{"compound": "Ru(0001)-p(2×2)-O (θ = 1/4, hcp sites)", "system": "C atom (bonded to 3 H and Si; C-Si 1.89 Å) of intact adsorbed SiMe3(NEt2), surface concentration Γ = 0.99 nm⁻²", "method": "PBEsol ΔSCF on r2SCAN+rVV10 geometries", "remark": "its lab check passed, but had no case like this", "C 1s binding energy (referenced to the Fermi level, calibrated to one measured line) [eV]": 283.61}
{"compound": "hydroxylated (-111) surface of monoclinic HfO2 with 2.3 terminal and 2.3 bridging OH groups per nm²", "system": "C atom (bonded to 3 H and C; one of 3 alike) of intact adsorbed NEt3, surface concentration Γ = 0.76 nm⁻²", "method": "r2SCAN ΔSCF on r2SCAN+rVV10 geometries", "remark": "its lab check passed, but had no case like this", "C 1s BE (vs. E_vac of the adsorbate-free surface, one-point calibration to experiment) [eV]": 290.29}
{"compound": "a-Si3N4 with 4.3 NH2/nm² and 4.3 NH/nm²", "system": "C atom (bonded to 3 H and Al; one of 2 alike) of intact adsorbed AlMe2(OiPr), surface concentration Γ = 0.86 nm⁻²", "method": "PBEsol ΔSCF on r2SCAN+rVV10 geometries", "remark": "its lab check passed, but had no case like this; one small patch, and a learned potential made the glass; the surface is metastable, as it has a lower form", "C 1s BE (vs. E_vac of the adsorbate-free surface, one-point calibration to experiment) [eV]": 287.51}
{"compound": "bare CoSi2(111), ending in a Si-Co-Si trilayer", "system": "C atom (bonded to 3 H and C) of intact adsorbed EtCOOH, coverage 0.91 per nm²", "method": "RPBE ΔSCF on r2SCAN+rVV10 geometries", "remark": "its lab check passed, but had no case like this; at best metastable, as a reacted form is lower; the hole is probably overscreened in this small cell; a charge-transfer final state, so the main line may lie higher", "C 1s binding energy (referenced to the Fermi level, calibrated to one measured line) [eV]": 285.76}
{"compound": "amorphous InGaZnO4 surface at a coverage of 6.9 OH per nm²", "system": "C atom (in C2H6GaO; bonded to 3 H and C) of the adsorbed product of the step O-GaEt2* + H2O → O-GaEt(OH)* + C2H6 (earlier: GaEt3 binds at O-H and loses Et as C2H6), surface concentration Γ = 0.86 nm⁻²", "method": "PBEsol ΔSCF on r2SCAN+rVV10 geometries", "remark": "its lab check passed, but had no case like this; one small patch, and a learned potential made the glass; the surface is metastable, as it has a lower form; the product may have lower forms", "C 1s BE (vs. E_vac of the adsorbate-free surface, one-point calibration to experiment) [eV]": 290.06}
{"compound": "α-cristobalite SiO2(101) surface with 4.9 single silanol groups per nm²", "system": "C atom (in C6H16NSi; bonded to 3 H and C; one of 2 alike) of the adsorbed product of the step O-H* + SiMe3(NEt2) → O-SiMe2(NEt2)* + CH4, surface concentration Γ = 0.61 nm⁻²", "method": "PBEsol ΔSCF on r2SCAN+rVV10 geometries", "remark": "its lab check passed, but had no case like this; the product may have lower forms", "C 1s BE (vs. E_vac of the adsorbate-free surface, one-point calibration to experiment) [eV]": 290.31}
{"compound": "amorphous Al2O3 surface at a coverage of 7.2 OH per nm²", "system": "C atom (bonded to 3 H and Si; one of 3 alike) of intact adsorbed SiMe3F, surface concentration Γ = 0.90 nm⁻²", "method": "r2SCAN ΔSCF on r2SCAN+rVV10 geometries", "remark": "its lab check passed, but had no case like this; one small patch, and a learned potential made the glass; the surface is metastable, as it has a lower form", "C 1s BE (vs. E_vac of the adsorbate-free surface, one-point calibration to experiment) [eV]": 289.95}
{"compound": "gaseous triethylantimony (SbEt3)", "system": "C atom (bonded to 2 H, C and Sb; one of 3 alike), isolated molecule", "method": "PBEsol ΔSCF on r2SCAN+rVV10 geometries", "remark": "its lab check passed, but lacked some of these elements", "C 1s core ionization energy (vacuum-level reference, calibrated using one measured peak) [eV]": 289.81, "shift in C 1s core ionisation energy relative to carbon attached to 4 H in CH4 gas [eV]": -1.03}
{"compound": "bare Ge(100) in the p(2×2) buckled-dimer reconstruction", "system": "C atom (bonded to O and 2 C, and to Ge of the surface) of intact adsorbed acetylacetone (enol), surface concentration Γ = 0.78 nm⁻²", "method": "r2SCAN ΔSCF on r2SCAN+rVV10 geometries", "C 1s BE (vs. E_vac of the adsorbate-free surface, one-point calibration to experiment) [eV]": 290.29}
{"compound": "gaseous trifluoroiodomethane (CF3I)", "system": "C atom (bonded to 3 F and I), isolated molecule", "method": "r2SCAN ΔSCF on r2SCAN+rVV10 geometries", "C 1s core ionization energy (vacuum-level reference, calibrated using one measured peak) [eV]": 299.06, "shift in C 1s core ionisation energy relative to carbon attached to 4 H in CH4 gas [eV]": 8.22, "initial-state contribution to the C 1s core-level shift relative to C bonded to 4 H in gas-phase CH4 [eV]": 8.93, "core-hole screening part of the C 1s CLS relative to C coordinated to 4 H in an isolated CH4 molecule [eV]": -0.71}
{"compound": "gaseous bis(cyclopentadienyl)dimethylzirconium (ZrCp2Me2)", "system": "C atom (bonded to 3 H and Zr; one of 2 alike), isolated-molecule calculation", "method": "r2SCAN ΔSCF on r2SCAN+rVV10 geometries", "remark": "its lab check passed, but lacked some of these elements", "C 1s core ionization energy (vacuum-level reference, calibrated using one measured peak) [eV]": 288.39, "shift in C 1s core ionisation energy relative to carbon attached to 4 H in CH4 gas [eV]": -2.45, "initial-state contribution to the C 1s core-level shift relative to C bonded to 4 H in gas-phase CH4 [eV]": -0.89, "core-hole screening part of the C 1s CLS relative to C coordinated to 4 H in an isolated CH4 molecule [eV]": -1.56}
{"compound": "bare diamond(100), with symmetric dimers (2×1)", "method": "r2SCAN ΔSCF on r2SCAN+rVV10 geometries", "C 1s core ionization energy at an interior site around 3 Å deep (from the vacuum level, calibrated to one experimental peak) [eV]": 290.95}